Simulation summary

bixbyite In₂O₃ (Ia3̄, #206), N(O)–Zn(In) center, charge -1, spin 1/2, on the In site with 6 O at a mean 2.19 Å, about C1 symmetry, nucleus: In with 1 N at 2.16 Å and 5 O at 2.18 to 2.24 Å, 2.16 Å from the atom with the most spin
functional: HSE06
remark: the isotropic part lacks core polarization
¹¹⁵In isotropic hyperfine constant: -197 MHz
b(¹¹⁵In) (A∥ = a + 2b): -3.26 MHz